Simulation summary

TiMn₂Co₄Sb₃ [No. 119] by DFT-r2SCAN => modulus of rigidity (G) 80 GPa, E 204 GPa
K₃Bi₃SnS₈ [No. 166] by r2SCAN+rVV10 => compression modulus 40 GPa
2H-NaTaS₂ by DFT-r2SCAN => mass per unit volume 6.33 g/cc, signed distance to the hull of all other phases (positive above) 9 meV atom⁻¹, cohesive energy 5.10 eV atom⁻¹
Ge4As2Te7 [R-3m] by r2SCAN+rVV10 => total magnetic moment per atom 0.00 μB per atom
BaAuC₈ [No. 47] by r2SCAN+rVV10 => E_f -0.12 eV atom⁻¹
Ca₃ZnO₄ [No. 217], compare: mixture by RPBE => GGA-RPBE atomic volume 13.56 Å³/atom, ΔEf (RPBE) -2.319 eV atom⁻¹
Cu9O10 [C2/m] by r2SCAN+U+rVV10 (remark: the magnetic order is undecided) => maximum atomic magnetic moment μ_max 0.62 Bohr magnetons, saturation magnetic polarisation Js 0.00 T, magnitude of the spin polarization at the Fermi level 0.00 %, magnetic energy difference ΔE = E_other − EFM (lowest-energy other order) -30 meV per magnetic atom
InClF₂ [No. 63] by HSE06+D3 => total magnetic moment per atom 0.00 μB per atom
ScZr3C3Br2 [P21/m] by DFT-r2SCAN => total magnetic moment per atom 0.00 μB per atom
Ba₉Pd₆O₂ [No. 148] by DFT-PBEsol => E_f -0.94 eV atom⁻¹
ZrW₂O₈ [No. 11] by r2SCAN+rVV10 => modulus of rigidity (G) 55 GPa, E 136 GPa
CaPt₂Sn₃ [No. 224] by DFT-PBEsol => mass per unit volume 9.61 g/cc, signed distance to the hull of all other phases (positive above) 43 meV atom⁻¹, D(EF) 0.31 per eV per atom
InGa2Sb3 [Cc] by r2SCAN+rVV10 => modulus of rigidity (G) 30 GPa, E 75 GPa
Na₄Pt₄Cu₃Ag [No. 12] by DFT-r2SCAN => compression modulus 96 GPa
ThTc₃B₂ [No. 191] by DFT-r2SCAN (remark: the magnetic order is undecided) => maximum atomic magnetic moment μ_max 0.23 Bohr magnetons, saturation magnetic polarisation Js 0.00 T, magnitude of the spin polarization at the Fermi level 0.00 %, magnetic energy difference ΔE = E_other − EFM (lowest-energy other order) -1 meV per magnetic atom
Zr15WO9N16 [P1], neutral N vacancy, N-rich by DFT-r2SCAN => E_form 2.04 eV